Within r2SCAN, amorphous Zr₆₅Au₁₃Ni₁₂Si₁₀ (remark: a learned potential made the glass) is found to have a density of 7.901 g cm⁻³, a mean number of nearest neighbours of 12.103, an average nearest-neighbor bond length of 3.048 angstrom and an E_form of -0.363 eV per atom.
amorphous Si₀.₇₃Ba₀.₂₁Y₀.₀₆O₀.₅₄₂N₀.₈₁₂ was studied in r2SCAN+rVV10 (remark: a learned potential made the glass), where its density equals 3.76 g cm⁻³.